| Compound | Space group | Functional | Remark | Result |
|---|---|---|---|---|
| NaTl2ScBr6 | Fm-3m, no. 225 | r2SCAN, averaged at 300 K | - | mean hole mass 1.593 mₑ |
| Pr4Sc5Rh7O24 | P21, no. 4 | r2SCAN meta-GGA | 4f levels left out | computed band gap 1.27 eV |
| NiAs-type TiSb | P63/mmc, no. 194 | r2SCAN meta-GGA | - | resistivity at 300 K of a square wire 8 nm wide in r2SCAN 24.9 μΩ cm |
| CaZnTi2O6 | P42mc | r2SCAN meta-GGA | - | magnetic moment 0.00 μB per atom |